ωB97M-V//r2SCAN+rVV10 predicts that TiF4 adsorbed on fluorinated α-Al2O3(0001), with 15.3 bridging F per nm² (coverage 0.73 per nm², intact) (remark: not checked against measurements) has an adsorption energy, negative when adsorption is favourable of -0.27 eV.